Calculated properties

Calculations on AgBi8Sc7(BO3)16 (space group P-1) with r²SCAN yield a modulus of elasticity in shear of 59 GPa and a modulus of elasticity of 156 GPa.
With r²SCAN, we obtain for yttrium scandium titanium germanide (Y2ScTiGe2) (space group P4_2/mmc) a modulus of elasticity in shear of 52 GPa and a modulus of elasticity of 128 GPa.